HSE06 gives Re on Zn's site in wurtzite ZnO [P63mc] (charge +2, spin 3/2, about Cs symmetry, nucleus: Zn with 4 O at 1.90 to 2.15 Å, 3.02 Å from the atom with the most spin) (remark: the isotropic part lacks core polarization) a smallest-magnitude principal value of the ⁶⁷Zn hyperfine tensor of 6.08 MHz, an intermediate-magnitude principal value of the ⁶⁷Zn hyperfine tensor of 6.26 MHz and a largest-magnitude principal value of the ⁶⁷Zn hyperfine tensor of 6.69 MHz.